## InGaSe3 (P61)
r²SCAN results
calculated band-gap energy: 1.87 eV

## CdLiO4V (Pc)
r²SCAN results
calculated minimum direct energy gap: 3.69 eV

## Aurivillius-phase BaBi2Nb2O9
r²SCAN results
net spin moment: 0.00 μB/atom

## Ga4GeS4Si (R3m)
HSE06 results
calculated minimum direct energy gap: 1.29 eV